First-principles data

| crystal | case | functional | remark | result |
|---|---|---|---|---|
| single gas-phase pair of neutral Co and Ru atoms | lowest electronic state found, head-on collision, by centre-of-mass energy | scalar-relativistic ωB97M-V | not checked against measurements | distance of closest approach at 1000 eV 0.601 angstrom; distance of closest approach at 3000 eV 0.4252 angstrom |
| single gas-phase pair of neutral Xe and Hg atoms | lowest electronic state found, head-on collision, by centre-of-mass energy | scalar-relativistic CCSD(T) | not checked against measurements | distance of closest approach at 1000 eV 0.786 angstrom; distance of closest approach at 3000 eV 0.576 angstrom |
| single gas-phase pair of neutral O and In atoms | lowest electronic state found, head-on collision, by centre-of-mass energy | scalar-relativistic ωB97M-V | not checked against measurements | distance of closest approach at 1000 eV 0.4637 angstrom; distance of closest approach at 3000 eV 0.2994 angstrom |
| single gas-phase pair of neutral Al and Sb atoms | lowest electronic state found, head-on collision, by centre-of-mass energy | scalar-relativistic PBE0 | not checked against measurements | distance of closest approach at 1 eV 1.936 angstrom; distance of closest approach at 3 eV 1.809 angstrom; distance of closest approach at 10 eV 1.586 angstrom; distance of closest approach at 30 eV 1.319 angstrom; distance of closest approach at 100 eV 1.020 angstrom; distance of closest approach at 300 eV 0.786 angstrom |